First-principles data

AuPdSn [No. 31], keeping the AuInSn lattice
functional: HISS+SOC
density of states within about 0.4 eV of the Fermi energy: 0.426 states/eV per atom

SnZnTe2 [No. 156]
functional: r2SCAN
remark: doubtful: it includes the strain energy of another functional's geometry
formation energy from the elements: -0.3 eV per atom

AgZn2AlTe4 [No. 121]
functional: HSE06
cell volume per atom: 30 Å³/atom

HfTaNi4Si4 [Cmmm], at 15 GPa
functional: PBEsol
density of states within about 0.2 eV of the Fermi energy: 0.534 states/eV per atom

ordered In0.5Al0.25Ga0.25Se [No. 1], -0.8% biaxial strain parallel to (001)
functional: sX-LDA
calculated Eg (direct): 1.084 eV

InGaNAs [No. 160], -1% biaxial strain parallel to (0001)
functional: r2SCAN
wavenumber of the lowest-lying optical phonon at the Brillouin zone centre (negative if imaginary): 34.33 cm^-1

Mg3Cu3S4Te2 [No. 156], at 2 gigapascals
functional: PBEsol+DMFT
calculated band gap: 0.0 eV

ZrGe [No. 63], -3% biaxial strain parallel to (001)
functional: OFR2
calculated band gap: 0.0 eV
measured: unstrained ZrGe (Pnma): band gap = 0 eV (metallic, no gap)

K3LuBrCl5 [No. 1], keeping the Rb3LuBrCl5 lattice
functional: HSE06
calculated band gap: 5.9 eV

SnPt2Se6 [No. 148]
functional: rVV10
remark: doubtful: it relaxed to a cell whose proportions differ from the given one's by over 8%
incompressibility: 42 GPa

In2CN2O2 [No. 194]
functional: r2SCAN
remark: doubtful
direction-averaged hole mass mh (harmonic mean): 1.409 mₑ

LaTa2Ru3 [No. 123]
functional: BEEF-vdW
calculated band gap: 0.0 eV

Ba3CaTa2O9 [No. 164], +3% shear, axes [1-100] and [11-20]
functional: r2SCAN
ε(0): 50
measured: unstrained Ba3CaTa2O9 (P-3m1): static permittivity = 30 (ceramic, at microwave frequency)

MgZrCu4 [F-43m]
functional: WC
cell volume per atom: 14 Å³/atom

ZnHfPtPd [No. 216]
functional: optB88-vdW
remark: doubtful: it includes the strain energy of another functional's geometry
formation energy from the elements: -0.9 eV per atom

Rb2HgGeSe4 [No. 121], -1.5% biaxial strain parallel to (100)
functional: r2SCAN
ε(0): 10

LaPdMnGe2 [No. 119], +2% biaxial strain parallel to (110), zero out-of-plane strain
functional: HSE06
net magnetic moment μ: 0.9 μB/atom

Nb2SnS6 [No. 164]
functional: rVV10
C33: 46.87 GPa
C44: 12.49 GPa
polycrystalline Poisson's ratio ν (Hill average): 0.247

ordered NbAs0.75P0.25 [No. 5]
functional: PBEsol
formation energy from the elements: -0.8 eV per atom

Zr4CuPd3Al4 [No. 10]
functional: SevenNet-l3i5 (machine-learned potential)
arithmetic mean of the Voigt and Reuss shear moduli: 51.87 GPa
VRH Young's modulus: 137.3 GPa
highest Gamma-point phonon wavenumber of the calculated cell: 429.4 cm^-1
mixing enthalpy with respect to Imma ZrCuAl and Imma ZrPdAl: -4.568 meV/atom
polycrystalline Poisson's ratio ν (Hill average): 0.324
polycrystalline longitudinal sound velocity: 5.377 km s⁻¹

KNa2TlBr3Cl [No. 6]
functional: HSE03
polycrystalline longitudinal sound velocity: 2.816 km s⁻¹
isotropic aggregate VS: 1.544 km s⁻¹
elastic Debye temperature θD: 163.1 K

SrAu2Al [No. 166], keeping the SrPt2Al lattice
functional: optB88-vdW
calculated band gap: 0.0 eV

BaSrAuSb [No. 216]
functional: HSE06
conduction-band effective mass: 0.16 mₑ

TiW2NbC4 [No. 25]
functional: r2SCAN+SOC
density of states within about 0.2 eV of the Fermi energy: 0.371 states/eV per atom

Mn2InSbO6 [R3]
functional: PET-OMat-S (machine-learned potential)
remark: not the ground state; without LO-TO splitting
highest-frequency Γ mode without LO–TO splitting: 637 cm^-1

V2GaC MAX phase
functional: PET-OMat-S (machine-learned potential)
remark: without LO-TO splitting
highest-frequency Γ mode without LO–TO splitting: 685 cm^-1

ordered In0.75Ga0.25P0.75Sb0.25 [No. 8]
functional: MACE-MPA-0 (machine-learned potential)
cell volume per atom: 27 Å³/atom

MnCuZn6 [P4/mmm]
functional: LDA (VWN)
net magnetic moment μ: 0.4 μB/atom

Fr2Ag3I2Br3 [No. 12]
functional: r2SCAN
formation energy from the elements: -1.1 eV per atom

AgCuZn2 [No. 123]
functional: SCAN
density of states within about 0.2 eV of the Fermi energy: 0.234 states/eV per atom
average electron speed at the Fermi level: 12.54 10⁵ m/s

Rh3Ga [Pm-3m]
functional: HSEsol+SOC
wavenumber of the lowest-lying optical phonon at the Brillouin zone centre (negative if imaginary): 154.1 cm^-1

Ca6SnO8 [No. 225]
functional: rigid-ion Morse (force field)
incompressibility: 104 GPa